Simulation summary

Task: estimate the HSE result for a (001) slab of AuLaOSe [Cmme, no. 67] (half a plane of Au termination above Se, from the bulk band edges).
Answer: IP 5.95 eV

Q: What does r²SCAN+U give for a (101̄) slab of CoNa₄O₄ [P1̄, no. 2] (Na termination above NaO)?
A: The atom-projected moment m of the O atoms closest to the surface is 0.43 μ_B and the atom-projected moment m of the Co atoms closest to the surface is 2.98 μ_B.

Task: estimate the r²SCAN+rVV10 with HSE06 band edges result for a tellurium-on-cadmium antisite in Cd₈Te₇Se [F4̄3m, no. 216] (16e site (0.62, 0.62, 0.62)) (remark: further charges may be stable).
Answer: zero-phonon line for electron capture in charge state +1 1.12 eV, Franck–Condon shift for electron capture at charge +1 0.46 eV, mean phonon energy of the q → q − 1 electron-capture transition with q = +1 12 meV, classical electron capture barrier ΔE_b (initial charge +1) 0.23 eV, peak photon energy emitted if electron capture by the +1 charge state is radiative 0.66 eV and PL band width W(300 K) for electron capture by the +1 state 0.37 eV

Q: What does r²SCAN give for a (105) slab of Zn₃Ba₂As₂O₂ [I4/mmm, no. 139] (half a plane of O termination above Zn)?
A: The O surface-atom displacement along the outward normal, referenced to the slab center is -0.38 Å.